First-principles data

Compound	Functional	Remark	Electron barrier [eV]	Hole barrier [eV]
Ti₅Si₃ on top of Si(111), with As segregation	r2SCAN with HSE06 band edges	this method failed its lab check	0.37	0.75
Ca₂Ge(011) with a LaNi₂(110) overlayer	r2SCAN+rVV10 with HSE06 band edges	this method failed a lab check: a barrier's change between two metals on one substrate	0.64	0.05
Y₃Si₅ on top of InGaP₂(001)	r2SCAN with HSE06 band edges	this method failed a lab check: a barrier's change between two contacts on one III–V crystal; this method failed a lab check: a barrier's change between two nitrides or other such compounds on Si or Ge	0.17	1.56
Si₃Ge(210) [diamond structure (310)] with a PtTe(0001) overlayer	r2SCAN+rVV10 with HSE06 band edges	this method failed a lab check: a barrier's change between two metals on one substrate	0.32	0.51